DFT results

amorphous InGaZnO₄ generated with a cooling rate of 3 K/ps, O atom (neighbours Ga at 1.82 Å (which has 4 O), Zn at 1.92 Å (4 O), In at 2.10 Å (4 O); 2.59 Å from the defect) at an O vacancy holding one H (charge -1; as H on metal; the missing O was bonded to 2 In, 1 Ga and 1 Zn; nearest metals In at 1.3 Å, In at 2.1 Å, Ga at 2.3 Å, Zn at 2.7 Å and Ga at 3.4 Å) by r2SCAN ΔSCF (remark: not checked against measurements; a learned potential made the glass; metals trap two of the electrons, and in HSE06 such forms are almost never as stable as charge +1; without the cell's charged background, about 0.2 eV higher per unit of positive charge) → O 1s BE shift vs. mean O BE of the defect-free film -0.33 eV